Calculated properties

## SiSn (Fmmm), neutral Si vacancy, 32-atom cell
r²SCAN+D3(BJ)+SOC results
average DOS within approximately ±0.4 eV of the Fermi level: 0.182 states/eV per atom

## scandium germanide (Sc4Ge3) (I-43d), silicon-for-germanium substitution (SiGe), on 1 of 12 sublattice sites
HSE06 results
remark: doubtful: the average over energy may be far from the value at the Fermi level itself, and can even change the other way
average DOS within approximately ±0.4 eV of the Fermi level: 0.392 states/eV per atom

## LaRhPdSbAs (P4/nmm), neutral rhodium vacancy (VRh), 30-atom supercell
MS-PBEl results
average DOS within approximately ±0.4 eV of the Fermi level: 0.423 states/eV per atom

## MnCoGa2 intermetallic (I4/mmm), tin-for-gallium substitution (SnGa), on 1 of 16 sublattice sites
r2SCAN results
remark: doubtful: it relaxed to a cell whose proportions differ from the given one's by over 8%
average DOS within approximately ±0.4 eV of the Fermi level: 0.362 states/eV per atom
M_tot per cell: 0.000 Bohr magnetons
maximum site-projected spin moment: 3.577 Bohr magnetons

## SrCa3Zn2 (P4mm)
rev-vdW-DF2 results
average DOS within approximately ±0.4 eV of the Fermi level: 0.854 states/eV per atom

## HfRh2Ga (I4/mmm), neutral Rh vacancy, 32-atom cell
HSE06 results
average DOS within approximately ±0.4 eV of the Fermi level: 0.272 states/eV per atom

## PtNi4 intermetallic (I4/m), neutral nickel vacancy (VNi), 30-atom supercell
r2SCAN results
average DOS within approximately ±0.4 eV of the Fermi level: 1.090 states/eV per atom
spin polarisation of the electronic states near the Fermi level: -71.00 %
M_tot per cell: 20.49 Bohr magnetons
maximum site-projected spin moment: 0.894 Bohr magnetons

## gold copper tin telluride (Au2CuSnTe4) (I-42m), neutral hydrogen interstitial (H_i), 32-atom supercell
WC results
average DOS within approximately ±0.4 eV of the Fermi level: 0.346 states/eV per atom

## PdGa4Al (I4/mcm)
r2SCAN results
average DOS within approximately ±0.4 eV of the Fermi level: 0.213 states/eV per atom

## Hf2WGa2 intermetallic (P4/mbm)
LDA results
average DOS within approximately ±0.4 eV of the Fermi level: 0.570 states/eV per atom

## V12AuGa3 intermetallic (Pmmm), neutral gallium vacancy (Vac_Ga) (site 2 of 2), 32-atom supercell
HISS results
average DOS within approximately ±0.4 eV of the Fermi level: 0.692 states/eV per atom

## palladium indium antimonide (Pd6InSb) (P4/mmm)
rev-vdW-DF2 results
average DOS within approximately ±0.4 eV of the Fermi level: 0.450 states/eV per atom